{"compound": "AlInO3", "space_group": "R32, No. 155", "system": "+2% (10-10) biaxial strain", "method": "rSCAN", "calculated smallest direct gap [eV]": 3.328}
{"compound": "AlAg6As", "space_group": "Pmm2, No. 25", "method": "MACE-MPA-0 (machine-learned potential)", "mean atomic volume [Å³ per atom]": 17.7}
{"compound": "HfWN2", "space_group": "P-6m2", "method": "PW91", "electronic DOS in a window of about ±0.2 eV centered on the Fermi energy [states/eV per atom]": 0.329, "average vF [10⁵ m/s]": 2.802}
{"compound": "Al3Ga3As5Sb", "space_group": "P3m1, No. 156", "system": "+1% (0001) biaxial strain", "method": "r2SCAN meta-GGA", "calculated smallest direct gap [eV]": 0.261}